Calculated properties

With B3LYP-D4/C-PCM, we obtain for the first transition state in the aqueous cleavage of the Si-N bond of SiCl(OH)2-NHSiH3 (a cluster model of nitride with leftover Cl) by HF with H3PO4 (3 further explicit waters, etchant at 1 mol/L, its parts already together, associative path; at this point: Si-O forms and H transfer) a Si-N bond distance (bond to the leaving group) of 1.703 Å, a magnitude of the imaginary vibrational frequency of 125 cm^-1, a d(Si–O) of the forming bond of 2.249 Å and an angle θ between the incipient bond and the bond to the leaving group (LG) of 81 degrees.

With B3LYP-D4/C-PCM, we obtain for the first transition state in the aqueous cleavage of the Si-N bond of SiH(OH)2-NHSiH3 (a cluster model of silicon nitride) by H3PO4 with H3O⁺ (3 further explicit waters, etchant at 1 mol/L, its parts already together, associative path; at this point: Si-O forms and H transfer) a Si-N bond distance (bond to the leaving group) of 1.914 Å, a magnitude of the imaginary vibrational frequency of 505 cm^-1, a d(Si–O) of the forming bond of 2.175 Å and an angle θ between the incipient bond and the bond to the leaving group (LG) of 177 degrees.

Calculations on the first transition state in the aqueous cleavage of the Si-N bond of Si(OPO(OH)2)(OH)2-NHSiH3 (a cluster model of nitride in phosphoric acid) by H2F3⁻ (3 further explicit waters, etchant at 1 mol/L, associative path; at this point: Si-F forms and H transfer) with B3LYP-D4/C-PCM yield a Si-N bond distance (bond to the leaving group) of 1.855 Å, a magnitude of the imaginary vibrational frequency of 162 cm^-1, a d(Si–F) of the forming bond of 2.345 Å and an angle θ between the incipient bond and the bond to the leaving group (LG) of 175 degrees.

With B3LYP-D4/C-PCM, we obtain for the first intermediate in the aqueous cleavage of the Si-N bond of Si(OH)3-NHSiH3 (a cluster model of silicon nitride) by F⁻ (2 further explicit waters, etchant at 1 mol/L, associative path; at this point: adduct) a Si-N bond distance (bond to the leaving group) of 1.737 Å, a Si–F distance to the incoming group of 1.783 Å and a new bond–leaving group bond angle of 88 degrees.

Calculations on the fifth transition state in the aqueous cleavage of the Si-N bond of SiF3-NHSiH3 (a cluster model of silicon nitride) by HF2⁻ with NH4⁺ (3 further explicit waters, etchant at 1 mol/L, its parts already together, associative path; at this point: Si-N breaks) with B3LYP-D4/C-PCM yield a Si-N bond distance (bond to the leaving group) of 3.166 Å and a magnitude of the imaginary vibrational frequency of 63 cm^-1.

Calculations on the third intermediate in the aqueous cleavage of the Si-N bond of Si(NHSiH3)(NH2)2-NHSiH3 (a cluster model of silicon nitride) by HF with H3PO4 (3 further explicit waters, etchant at 1 mol/L, its parts already together, associative path; at this point: adduct) with B3LYP-D4/C-PCM yield a Si-N bond distance (bond to the leaving group) of 1.971 Å.

With B3LYP-D4/C-PCM, we obtain for the fourth intermediate in the aqueous cleavage of the Si-N bond of Si(NH2)2(OH)-NH2 (a cluster model of silicon nitride) by HF with H3PO4 (3 further explicit waters, etchant at 1 mol/L, its parts already together, associative path; at this point: adduct) a Si-N bond distance (bond to the leaving group) of 1.907 Å, a Si–F distance to the incoming group of 1.628 Å and a new bond–leaving group bond angle of 89 degrees.

With B3LYP-D4/C-PCM, we obtain for the third intermediate in the aqueous cleavage of the Si-N bond of Si(NH2)2F-N(SiH3)2 (a cluster model of silicon nitride) by H3PO4 with H3O⁺ (3 further explicit waters, etchant at 1 mol/L, its parts already together, associative path; at this point: adduct) a Si-N bond distance (bond to the leaving group) of 1.795 Å.